r2SCAN+rVV10 run on TiO₂-terminated tetragonal SrTiO₃(001), initially bare, with 2.5 O per nm² each replaced by 2 Br, 1.21 nm² cell (remark: a rebuilt layer, which a real surface needn't reach) finished: back bonds broken per computational cell = 6
r2SCAN+rVV10 run on initially unpassivated silicon (111), 2×2 adatom model with rest atoms, after adsorbing 15.6 chlorine atoms per nm², 1.53 nm² cell (remark: a rebuilt layer, which a real surface needn't reach) finished: back bonds broken per computational cell = 19
r2SCAN+rVV10 run on initially bare Pd(111), after adsorbing 1.3 Br per nm², 0.79 nm² cell (remark: its electronic state is in doubt; r2SCAN+rVV10's magnetism here may be an artefact) finished: back bonds broken per computational cell = 0
r2SCAN+rVV10 run on HCl-dosed β-Si₃N₄(101̄0) with 4.5 nm⁻² NH₂ and 4.5 nm⁻² NH, at HCl coverage 0.8 nm⁻², 1.32 nm² cell finished: back bonds broken per computational cell = 0
r2SCAN+rVV10 run on partially Cl-substituted Ge(100)-(2×1):H (one H per dimer atom, 6.3 H nm⁻² exchanged for Cl), 1.28 nm² cell finished: back bonds broken per computational cell = 0
r2SCAN+rVV10 run on fluorinated TiO₂(anatase)(001), 4.7 terminal F per nm², with 0.8 O per nm² replaced by 2 F each, 1.28 nm² cell (remark: a rebuilt layer, which a real surface needn't reach) finished: back bonds broken per computational cell = 2
r2SCAN+rVV10 run on initially bare Cu₂O(111) surface at HBr coverage of 2.4 nm⁻², 1.24 nm² cell (remark: a rebuilt layer, which a real surface needn't reach) finished: back bonds broken per computational cell = 14
r2SCAN+rVV10 run on GaN(101̄0) carrying 6.1 × 10¹⁴ HF cm⁻² on a termination of one OH per top Ga and one H per top N, 0.99 nm² cell (remark: a rebuilt layer, which a real surface needn't reach) finished: back bonds broken per computational cell = 4
r2SCAN+rVV10 run on I adsorbed on clean InP(110), coverage 8.2 nm⁻², 1.47 nm² cell (remark: a rebuilt layer, which a real surface needn't reach) finished: back bonds broken per computational cell = 8